We ran r²SCAN+rVV10 on Br₈CdCs₃Tl₃ (space group R3̄m, No. 166) and found that its mean electron effective mass is 0.81 electron masses.

We ran DFT-r2SCAN on NbNiPTa (space group P2₁/m, No. 11) and found that its interband ε2 (0.5 eV) is 47, its interband ε2 (0.75 eV) is 33, its interband ε2 (1 eV) is 28, its interband ε2 (1.25 eV) is 28, its interband ε2 (1.5 eV) is 29 and its interband ε2 (2 eV) is 23.